Q: What does DFT-r2SCAN give for Cs2NiO3 (space group Cmcm)?
A: The shear modulus is 19 GPa and the Young's modulus is 50 GPa.